DFT results

With r²SCAN, we obtain for a-Si0.56Ba0.31Al0.13O1.62 (remark: a learned potential made the glass) a static dielectric constant of 8.39.
With r²SCAN+rVV10, we obtain for amorphous Nb51Si49 oxide (remark: a learned potential made the glass) a density of 3.256 g/cm³, a Young's modulus of 63.8 GPa, a mean coordination of the cations of 4.68, a mean bond length of 1.801 Å and a formation energy of -2.88 eV/atom.
With r²SCAN with HSE06's shift, we obtain for a-Zn0.58In0.17Sn0.13Ge0.12O1.33 (remark: a learned potential made the glass) a refractive index at 633 nm of 2.011.
Calculations on a-Si0.9B0.1Ox with r²SCAN+rVV10 (remark: a learned potential made the glass) yield a density of 2.159 g/cm³, a Young's modulus of 58.9 GPa, a mean coordination of the cations of 3.91, a mean bond length of 1.602 Å and a formation energy of -2.92 eV/atom.
Calculations on a-Se0.33Te0.28Ge0.2Sb0.19 with r²SCAN with HSE06's shift (remark: a learned potential made the glass) yield a refractive index at 1550 nm of 3.633.
With r²SCAN with HSE06's shift, we obtain for amorphous As24Ge21Te55 (remark: a learned potential made the glass) a refractive index at 1550 nm of 4.220.
With r²SCAN, we obtain for amorphous La50Si30Al20 oxide (remark: a learned potential made the glass) a formation energy of -3.394 eV/atom.
With r²SCAN, we obtain for a-Se0.69Si0.25Ag0.06 (remark: a learned potential made the glass) a static dielectric constant of 10.3.